Calculated properties

At the DFT (r2SCAN) level, the (10-12) surface of Rb2TiSi3O9 (space group P63/m, No. 176) (top layer O (out of SiO), then O (out of RbO), O, Rb (out of RbO), O, Si, Si (out of SiO) and Rb) shows an outward relaxation of surface O atoms relative to the slab center of 0.17 Å. According to r²SCAN+rVV10, the (100) surface of Zn2SnSe4 (space group I-42m, No. 121) (top layer 2 Se, then Zn2Sn) has an outward relaxation of surface Se atoms relative to the slab center of 0.06 Å.